First-principles data

[DFT-PBEsol] Mn₂Fe₃Al₃ in C2/m: ρ_ph(300 K) along the most conductive axis = 23.99 μΩ cm, average transport spin polarization P (phonon scattering only) = 46 %, absolute value of the average spin polarisation of the phonon-limited current = 46 %, highest spin polarisation of the phonon-limited conductivity along any direction = 77 %
[the Bethe-Salpeter equation (on r²SCAN's bands)] Sr₇Y₂O₁₀ in R3̄m, gap: G0W0: E_b^BSE (lowest singlet exciton) = 0.581 eV
[DFT-r2SCAN] NaAsTe₂ in I4₁md, (1 1 0) slab: surface energy σ = 0.19 J m-2
[Boltzmann equation in r²SCAN+U, with O's mass set to 4] NiO in Fm-3m, temperature: 300, mass of: O, mass: 4.0 (remark: without scattering by spins): b-axis lattice thermal conductivity κ_l at T = 300 K from Boltzmann transport theory in r2SCAN+U, with one element assigned a different mass = 88.31 W/mK, κ_ph ∥ c (300 K, phonon BTE, r2SCAN+U, mass of one atomic species changed) = 88.31 W/mK
[DFT-r2SCAN] SmNiH₃ in Cmcm, (0 0 1) slab: surface energy σ = 1.02 J m-2
[r²SCAN+rVV10] Cs4Te3S3 in P1, (2-10) surface: surface energy σ = 0.30 J m-2
[r²SCAN+rVV10] ordered MoSe₁.₅S₀.₅ in P6̄m2: rigidity modulus = 36 GPa, elastic modulus (E) = 88 GPa
[DFT-r2SCAN] MnBeB₃ in P2/m: density = 4.21 g cm⁻³, formation energy ΔE_cp relative to the most competing phases = 132 meV atom⁻¹, cohesive energy E_c = 5.24 eV/atom, total DOS at the Fermi energy = 0.12 per eV per atom